At the PBE level, a neutral lithium vacancy defect in LiTaO₃ (lithium metatantalate) (space group Cmcm) (30-atom supercell) shows a cell spin magnetic moment of 0.984 Bohr magnetons and a max. atomic spin moment ms of 0.150 Bohr magnetons.

According to LDA, ordered PdGe₀.₅Si₀.₅(100) (space group Pmn2₁) (thickness t = 3.5 Å) has a vacuum work function of 4.98 eV.

According to r2SCAN, the (100) surface of SrBiO2I (space group Cmcm) (8.8 Å film) has an ionisation energy of 5.75 eV.

At the PBEsol level, ZrPtSi₂ (space group Pmc2₁) shows an electronic density of states near the Fermi level (within about 0.4 eV) of 0.466 states/eV per atom.

According to PBEsol, a neutral oxygen vacancy defect (site 5 of 6) in NbTi₃O₈ (space group Pmm2) (24-atom supercell) has an electronic density of states near the Fermi level (within about 0.4 eV) of 0.433 states/eV per atom.

According to rev-vdW-DF2, a phosphorus dopant on a tellurium site (3-fold site) in SnSb₂Te₄ (space group R3̄m) (25% P doping) has a unit-cell parameter a of 4.178 angstrom, a length of lattice vector c of 40.65 angstrom, an average distance from the impurity site to the 3 nearest atoms of 2.727 angstrom and a volume change per atom of -10.33 %.

At the PBEsol level, Co₅PdNi₄ (space group P3m1) shows a unit-cell parameter a of 2.503 angstrom and a length of lattice vector c of 20.09 angstrom.

Measurements on Co (Fm-3m) find a saturation moment per atom of 1.7 μB (fcc, bulk phase value). At the PBEsol level, fcc cobalt metal shows a net magnetic moment μ of 1.60 μB/atom.

According to PBEsol, the (001) surface of NiB (space group Cmcm) (8.9 Å film) has a vacuum work function of 5.26 eV.

At the PBE level, MgHf₂O₅(001) (space group Cmcm) (thickness t = 10.5 Å) shows a theoretical minimum direct band gap of 3.794 eV.

According to MACE-MPA-0 (machine-learned potential), a neutral aluminum-on-boron antisite defect in AlBN₂ (space group R3m) (28-atom host supercell, chemical potentials taken from the elemental phases) has an E_f of -1.21 eV.

At the rev-vdW-DF2 level, a nanosheet of HfSSe (space group P2/m) (N = 3 layers) shows a me* of 0.33 m₀.

At the LDA level, a neutral carbon vacancy defect (site 1 of 4) in ordered Sn₀.₇₅Si₁.₂₅GeC (space group P3m1) (48-atom supercell) shows an electronic density of states near the Fermi level (within about 0.4 eV) of 0.233 states/eV per atom.

At the PBE level, BeHg₂Zn₂Te₅ (space group R3m) shows a G_VRH of 17.83 GPa, a modulus of elasticity (Hill average) of 46.63 GPa, a stiffness matrix element C11 of 64.24 GPa, a stiffness matrix element C12 of 27.32 GPa, a stiffness matrix element C13 of 25.30 GPa and a stiffness matrix element C33 of 81.70 GPa.

At the r2SCAN level, a slab model of the (111) surface of Nb (columbium) (approximately 8 Å thick, with Ta on the outermost Nb sites) shows an electronic density of states near the Fermi level (within about 0.2 eV) of 1.218 states/eV per atom.

At the EAM (force field) level, CoAl₆ (space group C2/m) shows a G_VRH of 33.18 GPa and a modulus of elasticity (Hill average) of 87.90 GPa.

According to rev-vdW-DF2, BiSbSeTe₂ (space group P2₁/m) (remark: doubtful: it includes the strain energy of another functional's geometry) has a formation enthalpy of -0.23 eV/atom.

According to AM05, Mo substituting for Fe in Heusler MnFe2Al (space group Fm-3m) (1 in 16) (remark: not the ground state; doubtful: it includes the strain energy of another functional's geometry) has a substitutional energy of 1.35 eV.

At the r2SCAN level, ordered Sc₀.₈In₀.₂N(010) (space group Immm) (thickness t = 4.5 Å) shows an ionisation energy of 3.95 eV.

According to PBE, a slab model of the (311) surface of Rh (metallic rhodium) (slab thickness of about 11 Å) has a theoretical E_gap of 0.00 eV.

According to PBE, a chlorine dopant on an oxygen site (site 1 of 7) in Ba₂Ti₆O₁₃ (space group C2/m) (7.69% Cl doping) (remark: doubtful) has an electronic density of states near the Fermi level (within about 0.4 eV) of 0.289 states/eV per atom.

At the PBEsol level, Hf3Rh3SiGe2 (space group P-6) (remark: doubtful: it includes the strain energy of another functional's geometry) shows an energy relative to the composition-weighted average of HfRhGe and HfRhSi in their P6̄2m forms of 1.375 meV per atom.

According to r2SCAN, a sheet of BiSb3Te3Se3 (remark: doubtful: it includes the strain energy of another functional's geometry) has a formation enthalpy of -0.21 eV/atom.

As measured, HfO2 (phase not stated) has an electron affinity of 2.5 eV. According to PBE, the (110) surface of rutile HfO2 (space group P42/mnm) (13.8 Å film) has an E_vac − E_CBM of 3.61 eV.